Calculated properties

According to hybrid DFT (HSE06), Tl<sub>3</sub>WO<sub>3</sub>F<sub>3</sub> (R3) has a calculated bandgap energy of 4.6 eV.
According to DFT (PBEsol), Si<sub>3</sub>Ge<sub>4</sub> (C2/m) (under 4 GPa) has a calculated bandgap energy of 0.4 eV.